DFT results

According to r2SCAN, C2RhTi3 (P63/mmc) has a titanium 3d occupation number per atom of 2.8, a mean energy of the filled titanium 3d states measured from the Fermi level of -2.97 eV, a rhodium 4d occupation number per atom of 8.4, a mean energy of the filled rhodium 4d states measured from the Fermi level of -2.77 eV, a carbon 2p occupation number per atom of 3.4 and a mean energy of the filled carbon 2p states measured from the Fermi level of -3.49 eV. According to r2SCAN, F6Fr2O2 (P1) has an oxygen 2p occupation number per atom of 3.4, a VBM-referenced center of mass of the occupied O 2p partial DOS of -6.82 eV, a fluorine 2p occupation number per atom of 5.4 and a VBM-referenced center of mass of the occupied F 2p partial DOS of -1.60 eV. According to r2SCAN+U, CaMn5O24Sr7Ti3 (Cm) has a manganese 3d occupation number per atom of 4.8, a VBM-referenced center of mass of the occupied Mn 3d partial DOS of -4.32 eV, a titanium 3d occupation number per atom of 2.0, a VBM-referenced center of mass of the occupied Ti 3d partial DOS of -3.50 eV, an oxygen 2p occupation number per atom of 5.1 and a VBM-referenced center of mass of the occupied O 2p partial DOS of -2.44 eV. According to r2SCAN+rVV10, Ba2Bi4Pt3Rh (P-4m2) has a barium 5p occupation number per atom of 6.0, a mean energy of the filled barium 5p states measured from the Fermi level of -13.74 eV, a rhodium 4d occupation number per atom of 8.6, a mean energy of the filled rhodium 4d states measured from the Fermi level of -1.86 eV, a platinum 5d occupation number per atom of 9.2 and a mean energy of the filled platinum 5d states measured from the Fermi level of -3.22 eV. At the r2SCAN+U level, IrMnO6Rh (P-31c) shows an oxygen 2p occupation number per atom of 4.8 and a mean energy of the filled oxygen 2p states measured from the Fermi level of -4.31 eV. According to r2SCAN, CuGa17Zn11 (Cm) has a gallium 4p occupation number per atom of 2.3 and a mean energy of the filled gallium 4p states measured from the Fermi level of -4.14 eV. According to r2SCAN, AuPd4Zn3 (P4/mmm) has a palladium 4d occupation number per atom of 9.5, a mean energy of the filled palladium 4d states measured from the Fermi level of -2.83 eV, a gold 5d occupation number per atom of 9.8, a mean energy of the filled gold 5d states measured from the Fermi level of -4.32 eV, a zinc 3d occupation number per atom of 10 and a mean energy of the filled zinc 3d states measured from the Fermi level of -7.22 eV. According to r2SCAN+rVV10, RbAlThTe4 (P21/m) has a tellurium 5s occupation number per atom of 1.7, a VBM-referenced center of mass of the occupied Te 5s partial DOS of -10.68 eV, a tellurium 5p occupation number per atom of 4.5 and a VBM-referenced center of mass of the occupied Te 5p partial DOS of -2.12 eV.